DFT results

r2SCAN meta-GGA run on C2Cr5Se (Cmmm, No. 65) finished: mass density = 5.78 g/cc, ΔE vs. competing phases = 152 meV/atom, crystal binding energy relative to isolated atoms = 4.43 eV/atom, Fermi-level density of states = 0.26 per eV per atom
r2SCAN+rVV10 run on AlZr3N5 (P21/c) finished: V/N = 12 Å³/atom
r2SCAN meta-GGA run on BRe (Cmcm, No. 63) finished: ΔEf = -0.1 eV/atom
r2SCAN+U run on BaFe8In4V2O24 (P-3m1) finished: site magnetic moment (max.) = 3.87 μ_B, μ_0M_s = 0.00 T, energy of the lowest non-ferromagnetic order relative to the ferromagnetic state = -179 meV per magnetic atom